Q: What does PBE+U give for hexagonal Cs4V2O7 in P63/mmc?
A: The cell parameter a is 6.597 angstrom and the unit-cell edge length c is 17.54 angstrom.

Q: What does PBEsol give for rhombohedral InGaPAs in R3m?
A: The cell parameter a is 4.069 angstrom, the unit-cell edge length c is 20.13 angstrom, the ρ_calc is 5.013 g/cc and the avg. NN distance rNN is 2.469 angstrom.

Q: What does PBEsol give for Sn2GeSi5 in Cm (+2.4% uniaxial strain along [001])?
A: The cell parameter a is 8.022 angstrom, the unit-cell parameter b is 8.078 angstrom, the unit-cell edge length c is 5.880 angstrom, the ρ_calc is 3.926 g/cc, the avg. NN distance rNN is 2.450 angstrom and the smallest first-neighbour distance of tin is 2.560 angstrom.

Q: What does PBE+D3(BJ) give for trigonal Mo4S5SeTe2 in P3m1 (at 2 GPa)?
A: The cell parameter a is 3.226 angstrom, the unit-cell edge length c is 24.48 angstrom, the ρ_calc is 6.607 g/cc, the avg. NN distance rNN is 2.460 angstrom, the smallest first-neighbour distance of selenium is 2.520 angstrom and the longest Se bond length in the first coordination shell is 2.520 angstrom.

Task: estimate the PBE result for a sheet of RuOCl2.
Answer: cell parameter a 3.567 angstrom, unit-cell parameter b 3.673 angstrom, avg. NN distance rNN 2.121 angstrom, vertical distance between the top and bottom atoms 3.228 angstrom, smallest first-neighbour distance of chlorine 2.406 angstrom and longest Cl bond length in the first coordination shell 2.406 angstrom

Task: estimate the PBEsol result for hexagonal RhCo in P-6m2 (+1.5% biaxial strain in the (11-20) plane).
Answer: cell parameter a 2.643 angstrom, unit-cell edge length c 4.203 angstrom, ρ_calc 10.70 g/cc, avg. NN distance rNN 2.590 angstrom, smallest first-neighbour distance of rhodium 2.590 angstrom and longest Rh bond length in the first coordination shell 2.643 angstrom

Task: estimate the PBEsol result for tetragonal TiRuPtAl in P4mm.
Answer: cell parameter a 3.128 angstrom, unit-cell edge length c 5.823 angstrom, ρ_calc 10.81 g/cc and avg. NN distance rNN 2.625 angstrom

Experimentally, Ag (Fm-3m) has a = 4.07 Å and a density of 10.5 g/cm³ (bulk).
Task: estimate the PBE result for fcc silver.
Answer: cell parameter a 4.148 angstrom, ρ_calc 10.04 g/cc, avg. NN distance rNN 2.933 angstrom, smallest first-neighbour distance of silver 2.933 angstrom and longest Ag bond length in the first coordination shell 2.933 angstrom

Q: What does PBEsol give for Au2PdIn3Sn6 in Cm (+0.75% biaxial strain in the (100) plane)?
A: The cell parameter a is 23.41 angstrom, the unit-cell parameter b is 4.378 angstrom, the unit-cell edge length c is 5.848 angstrom, the ρ_calc is 8.629 g/cc, the avg. NN distance rNN is 2.807 angstrom and the smallest first-neighbour distance of gold is 2.810 angstrom.

Q: What does PBE give for monoclinic Si2GeO6 in C2 (-1% uniaxial strain along [010])?
A: The cell parameter a is 8.794 angstrom, the unit-cell parameter b is 4.944 angstrom, the unit-cell edge length c is 5.567 angstrom, the ρ_calc is 3.084 g/cc, the avg. NN distance rNN is 1.642 angstrom and the smallest first-neighbour distance of germanium is 1.745 angstrom.

Task: estimate the PBEsol result for tetragonal BaSrBi in I4/mmm (+2% biaxial strain in the (001) plane).
Answer: cell parameter a 5.167 angstrom, unit-cell edge length c 18.37 angstrom, ρ_calc 5.877 g/cc, avg. NN distance rNN 3.427 angstrom, smallest first-neighbour distance of bismuth 3.329 angstrom and longest Bi bond length in the first coordination shell 3.735 angstrom

Q: What does PBEsol give for rhombohedral Ni3In2PBr in R3m (+2% biaxial strain in the (0001) plane)?
A: The cell parameter a is 5.468 angstrom, the unit-cell edge length c is 13.59 angstrom, the ρ_calc is 7.311 g/cc, the avg. NN distance rNN is 2.332 angstrom, the smallest first-neighbour distance of bromine is 2.349 angstrom and the longest Br bond length in the first coordination shell is 2.349 angstrom.

Q: What does rVV10 give for WMoSTe3 in P3m1?
A: The cell parameter a is 3.492 angstrom, the unit-cell edge length c is 13.81 angstrom, the ρ_calc is 7.905 g/cc, the avg. NN distance rNN is 2.664 angstrom, the smallest first-neighbour distance of molybdenum is 2.744 angstrom and the longest Mo bond length in the first coordination shell is 2.749 angstrom.

Task: estimate the PBEsol result for rhombohedral Li2TaNbO6 in R3 (+1.6% uniaxial strain along [1-100]).
Answer: cell parameter a 5.196 angstrom, unit-cell edge length c 13.74 angstrom, ρ_calc 6.006 g/cc, avg. NN distance rNN 1.932 angstrom, smallest first-neighbour distance of lithium 2.038 angstrom and longest Li bond length in the first coordination shell 2.307 angstrom

Q: What does PBEsol give for tetragonal Cs2LiAsI6 in P4/mmm (+2% biaxial strain in the (001) plane)?
A: The cell parameter a is 5.818 angstrom, the unit-cell edge length c is 11.78 angstrom, the ρ_calc is 4.620 g/cc, the avg. NN distance rNN is 3.073 angstrom, the smallest first-neighbour distance of lithium is 2.909 angstrom and the longest Li bond length in the first coordination shell is 3.090 angstrom.

In the lab, unstrained EuO (Fm-3m) shows a density of 8.2 g/cm³. In the lab, unstrained EuO (NaCl type, Fm-3m) shows a = 5.15 Å.
Q: What does PBE give for EuO in Fm-3m (-0.5% uniaxial strain along [111])?
A: The cell parameter a is 5.052 angstrom, the ρ_calc is 8.651 g/cc, the avg. NN distance rNN is 2.526 angstrom, the smallest first-neighbour distance of europium is 2.526 angstrom, the longest Eu bond length in the first coordination shell is 2.526 angstrom and the average transverse strain is 0.116 %.

Task: estimate the PBE+U result for rhombohedral Cs4Fe3CoF12 in R-3m.
Answer: cell parameter a 6.300 angstrom and unit-cell edge length c 30.08 angstrom

Task: estimate the PBEsol result for a sheet of CoNiO4 (-2% uniaxial strain along a shortest lattice vector).
Answer: cell parameter a 2.732 angstrom, unit-cell parameter b 4.855 angstrom, avg. NN distance rNN 1.845 angstrom, vertical distance between the top and bottom atoms 1.882 angstrom, smallest first-neighbour distance of nickel 1.850 angstrom and longest Ni bond length in the first coordination shell 1.865 angstrom

Q: What does PBE give for monoclinic ordered Sc0.875In0.125N in P2/m (-3.6% uniaxial strain along [001])?
A: The cell parameter a is 5.606 angstrom, the unit-cell parameter b is 3.236 angstrom, the unit-cell edge length c is 10.26 angstrom, the ρ_calc is 4.899 g/cc, the avg. NN distance rNN is 2.232 angstrom and the smallest first-neighbour distance of nitrogen is 2.209 angstrom.

Q: What does PBEsol give for orthorhombic scandium tantalate in Cmmm (+0.8% biaxial strain in the (001) plane)?
A: The cell parameter a is 6.713 angstrom, the unit-cell parameter b is 6.907 angstrom, the unit-cell edge length c is 3.098 angstrom, the ρ_calc is 6.703 g/cc, the avg. NN distance rNN is 2.003 angstrom and the smallest first-neighbour distance of scandium is 2.079 angstrom.

Q: What does PBEsol give for orthorhombic Ti2TaVSi4 in Pmmm (+1.2% uniaxial strain along [100])?
A: The cell parameter a is 3.525 angstrom, the unit-cell parameter b is 4.312 angstrom, the unit-cell edge length c is 7.433 angstrom, the ρ_calc is 6.466 g/cc, the avg. NN distance rNN is 2.541 angstrom and the smallest first-neighbour distance of tantalum is 2.617 angstrom.

Task: estimate the PBEsol result for trigonal TiTaNbN3 in P3m1 (at 5 GPa).
Answer: cell parameter a 3.021 angstrom, unit-cell edge length c 7.550 angstrom, ρ_calc 10.12 g/cc, avg. NN distance rNN 2.133 angstrom, smallest first-neighbour distance of tantalum 2.160 angstrom and longest Ta bond length in the first coordination shell 2.163 angstrom

Q: What does r2SCAN give for orthorhombic TaW in Cmmm (-1.5% uniaxial strain along [010])?
A: The cell parameter a is 3.242 angstrom, the unit-cell parameter b is 4.546 angstrom, the unit-cell edge length c is 4.557 angstrom, the ρ_calc is 18.04 g/cc, the avg. NN distance rNN is 2.792 angstrom and the smallest first-neighbour distance of tungsten is 2.792 angstrom.

Task: estimate the r2SCAN result for hexagonal MgFBr in P63/mmc (+1.2% uniaxial strain along [1-100]).
Answer: cell parameter a 4.649 angstrom, unit-cell edge length c 7.444 angstrom, ρ_calc 2.970 g/cc, avg. NN distance rNN 2.128 angstrom, smallest first-neighbour distance of magnesium 1.861 angstrom and longest Mg bond length in the first coordination shell 1.861 angstrom